DFT results

formula & space group & case & theory & remark & result \\
\hline
Au on Pt's site beside a vacancy of Se in free-standing monolayer 1T-PtSe2 & - & - & rev-vdW-DF2 & such values missed their lab check & transition level above valence band (+1/0) 0.24 eV; transition level below conduction band (+1/0) 1.07 eV; transition level relative to the vacuum level (+1/0) -5.63 eV; transition level above valence band (0/-1) 1.07 eV; transition level below conduction band (0/-1) 0.24 eV; transition level relative to the vacuum level (0/-1) -4.79 eV \\
interstitial O inside the layer in free-standing monolayer BiOCl & - & - & dielectric-dependent range-separated hybrid r2SCAN & the same atoms are lower as another defect; such values missed their lab check & transition level above valence band (0/-1) 4.66 eV; transition level below conduction band (0/-1) 0.27 eV; transition level relative to the vacuum level (0/-1) -4.15 eV; transition level above valence band (+2/0) 1.15 eV; transition level below conduction band (+2/0) 3.78 eV; transition level relative to the vacuum level (+2/0) -7.65 eV \\
tantalum(V) nitride & Cmcm & Ta-site Hf (HfTa), Wyckoff 4c, CN = 6 (N), d_avg = 2.08 Å & r2SCAN with HSE06 band edges & spin-orbit coupling matters here, and is left out; less sure for a partly filled d or f shell; this method missed its lab check & transition level above valence band (+3/-1) 0.65 eV; transition level below conduction band (+3/-1) 1.62 eV \\
monoclinic ZrO2 & P21/c & vacancy of Zr, net spin 0 μB at charge -2 and 1 μB at charge -3, in a metastable form at charge -2 & r2SCAN & one charge is never the lowest (negative U); this method missed its lab check & transition level above valence band (-2/-3) 0.79 eV; transition level below conduction band (-2/-3) 3.36 eV \\
CuAu-ordered GaAlAs2 & P-4m2 & interstitial Au, an ordered alloy & HSE06 & a lower state may be missing; spin-orbit coupling matters here, and is left out; less sure for a partly filled d or f shell; this method missed its lab check & transition level above valence band (+1/-1) 1.30 eV; transition level below conduction band (+1/-1) 0.55 eV \\
monoclinic hafnium oxide & P2₁/c & N interstitial (Nᵢ) & r2SCAN with HSE06 band edges & a lower state may be missing; a charge may not be stable; the host's gap may be too narrow & transition level above valence band (+1/0) 2.33 eV; transition level below conduction band (+1/0) 3.35 eV; transition level above valence band (0/-1) 2.50 eV; transition level below conduction band (0/-1) 3.18 eV \\
diamond cubic silicon & Fd3̄m & defect pair of a vacancy and the Li interstitial (V_Si–Liᵢ), total magnetic moment 2 μB for q = -1 and 1 μB for q = -2 & HSE06 & the spin is unsure & transition level above valence band (-1/-2) 0.99 eV; transition level below conduction band (-1/-2) 0.15 eV \\
β-silicon nitride & - & O interstitial (Oᵢ) & r2SCAN with HSE06 band edges & a lower state may be missing; a charge may not be stable; the carriers may be the host's own; the host's gap may be too narrow & transition level above valence band (+1/0) 0.11 eV; transition level below conduction band (+1/0) 5.66 eV \\